Task: estimate the r2SCAN meta-GGA result for MgB₂C₂ in Pnnm, orthorhombic.
Answer: computed VBM–CBM gap 1.58 eV

Q: What does GLLB-SC give for Ge₂TiCl₈ in C2/m, monoclinic?
A: The computed VBM–CBM gap is 2.33 eV.

Task: estimate the r2SCAN meta-GGA result for NaCa₂InBr₆ in R3, rhombohedral.
Answer: average high-frequency dielectric constant 3.262, directionally averaged long-wavelength refractive index 1.806 and birefringence n_∥ − n_⊥ relative to the optic axis -0.030

Q: What does PBEsol+DMFT give for Hf₂Zr₄TiVN₄ in Imm2, orthorhombic?
A: The max. long-lived d moment (PM state) is 0.246 μB, the largest instantaneous d-shell magnetic moment is 1.885 μB and the mass enhancement m*/m is 1.102.

Task: estimate the HSEsol result for fluorite-type PtIn₂ (+3% shear strain between [110] and [001]).
Answer: computed VBM–CBM gap 0.00 eV

Q: What does HSE06 hybrid DFT give for silver (Ag) (+1.5% biaxial strain in the (110) plane)?
A: The near-Fermi-level density of states (DOS, window half-width ≈ 0.2 eV) is 0.236 states/eV per atom and the Fermi velocity averaged over the Fermi surface is 16.14 10⁵ m/s.

Q: What does r2SCAN meta-GGA give for CdZnSn2As4 in I-4 (at 1.5 GPa)?
A: The relative change in volume ΔV/V_0 is -2.390 %.

Task: estimate the PET-OMAD-S (machine-learned potential) result for MoWGe₂Si₂ in Cmmm, orthorhombic (remark: without LO-TO splitting).
Answer: top zone-centre optical mode 375 cm⁻¹

Task: estimate the GGA-PBEsol result for Ga₂SSe₂ in Imm2, orthorhombic.
Answer: volume 23.5 Å3/atom

Q: What does rVV10 give for InGa5Se5S in Cm?
A: The hole eff. mass (directional harmonic avg.) is 0.108 mₑ, the G_H is 17.46 GPa, the E_VRH is 44.16 GPa and the Poisson's ratio (Voigt–Reuss–Hill average) is 0.265.

Q: What does HSE06+D3 give for Be₂F₃I in Cm, monoclinic (remark: doubtful: two programs disagree under rVV10)?
A: The cell parameter a is 11.65 angstrom and the cell length c is 4.771 angstrom.

Task: estimate the r2SCAN+rVV10+SOC result for TlCu3O2 in P2 (at 10 GPa).
Answer: volume 12.7 Å3/atom

Q: What does rev-vdW-DF2 give for L21 MnIr₂Ga?
A: The volume is 13.8 Å3/atom.

Task: estimate the r2SCAN meta-GGA result for Be2CdZn2S5 in R3m (at 8 GPa).
Answer: volume 17.0 Å3/atom

Q: What does r2SCAN meta-GGA give for FeTaF6 in Fm-3m (remark: doubtful: the run may have ended in a false, metastable or unconverged electronic or spin state)?
A: The frequency of the lowest Γ-point optical mode (negative values denote imaginary frequencies) is -726.4 cm⁻¹.

Task: estimate the r2SCAN meta-GGA result for CoMo3 in Immm (-0.5% uniaxial strain along [001]).
Answer: volume 14.7 Å3/atom

Q: What does r2SCAN meta-GGA give for Zn2Cd3SSe4 in Imm2 (+1.5% biaxial strain in the (001) plane)?
A: The volume is 25.8 Å3/atom.

Q: What does HSE06 hybrid DFT give for HgZnSTe in I2₁2₁2₁, orthorhombic (+1.5% uniaxial strain along [001], other dimensions held)?
A: The computed lowest direct bandgap is 1.117 eV.

Task: estimate the PET-OMAD-S (machine-learned potential) result for Ti₃WAl₄ in C2/m, monoclinic.
Answer: bulk modulus 131 GPa

Task: estimate the HSE06 hybrid DFT result for WRuCo₂ in I-4m2, tetragonal.
Answer: computed VBM–CBM gap 0.00 eV

Task: estimate the GGA-PBEsol result for ScGaAl₂N₄ in R3m, rhombohedral.
Answer: bulk modulus 179 GPa

Task: estimate the r2SCAN meta-GGA result for YScCu2Te4 in P2/m.
Answer: cell parameter a 6.877 angstrom, lattice constant b 4.271 angstrom, cell length c 7.453 angstrom, density 5.857 g/cc, nearest-neighbor distance averaged over all atoms 2.692 angstrom and ∠(a, c) of the conventional cell 92.66 degrees

Task: estimate the vdW-DF2 result for ZnCdOS in Cc, monoclinic.
Answer: maximum phonon frequency at Γ (simulation cell) 435.3 cm⁻¹ and enthalpy of mixing ΔH_mix from the I-42d end members Cd₂OS and Zn₂OS 2.363 meV per atom

Task: estimate the GGA-PBEsol result for CaSnN₂O₈ in C2/m, monoclinic.
Answer: volume 11.2 Å3/atom

Task: estimate the PET-MAD-S 1.6+D3(BJ) (machine-learned potential) result for MgCdAt₄ in I4₁/a, tetragonal.
Answer: volume 42.4 Å3/atom

Q: What does r2SCAN meta-GGA give for Ti₂Pt₂NiCuZn₂ in P-4m2, tetragonal?
A: The formation energy per atom is -0.59 eV per atom.

Q: What does PET-MAD-S 1.6 (machine-learned potential) give for MgZnS2 in P3m1?
A: The volume is 21.1 Å3/atom.

Task: estimate the RPA@r2SCAN result for CdI2-type platinum dioxide.
Answer: formation energy per atom -0.48 eV per atom
When PtO2 (phase not stated) is measured, the formation enthalpy is -134 kJ/mol (298 K).

Q: What does GGA-PBEsol give for CsKSb₂SSe₃ in P1, triclinic?
A: The G_H is 5.72 GPa, the E_VRH is 14.70 GPa, the maximum phonon frequency at Γ (simulation cell) is 317.6 cm⁻¹, the enthalpy of mixing ΔH_mix from the P1 end members K₂Sb₂SSe₃ and Cs₂Sb₂SSe₃ is 18.54 meV per atom, the Poisson's ratio (Voigt–Reuss–Hill average) is 0.286 and the polycrystalline P-wave velocity is 2.181 km s⁻¹.

Task: estimate the GGA-PBEsol result for antiperovskite tetramanganese nitride.
Answer: computed VBM–CBM gap 0.00 eV

Task: estimate the v2-sregTM result for AgGa3As2Se2 in P-4m2.
Answer: electron effective mass 0.05 mₑ

Task: estimate the GGA-PBEsol result for ZnIn₄P₄Se in R3m, rhombohedral.
Answer: formation energy per atom -0.29 eV per atom